Simulation summary

## a-HfO$_2$ with a surface OH coverage of 6.7 per nm², reaction O-H* + MoO2Cl2 → O-MoO2Cl* + HCl at a full inhibitor layer of trimethoxy(propyl)silane (bound by Si(nPr)(OMe)3 + H* → SiC5H13O2* + CH4O; 2.5 per nm²), less one molecule per cell,, 1.19 nm² supercell
rev-vdW-DF2//r²SCAN+rVV10 results
remark: not checked against measurements; one patch of a glass that a learned potential made
reaction energy (from the separated reactants to the adsorbed products): -0.93 eV

## CH$_3$OH* ⟶ CH$_3$* + OH* dissociation on the mixed Ru/Si-terminated (110) facet of RuSi (CsCl type)
RPBE//rev-vdW-DF2 results
remark: not checked against measurements
reaction energy (each species adsorbed separately): -0.37 eV

## otherwise H-passivated Si(001)-2×1 surface with rebonded SB steps, reaction Ga(CH3)3(g) → Ga(CH3)2* + CH3* (dissociative adsorption) at two neighbouring rebonded atoms at a step's foot (bare Si and bare Si), 4.73 nm² surface cell
rev-vdW-DF2//r²SCAN+rVV10 results
remark: not checked against measurements
reaction energy (from the separated reactants to the product): -2.98 eV

## Ru(PF$_2$)* → Ru* + PF$_2$* on the Ru(0001) surface
rev-vdW-DF2 results
remark: this method puts whole depositions too far uphill
reaction energy (each species adsorbed separately): -0.13 eV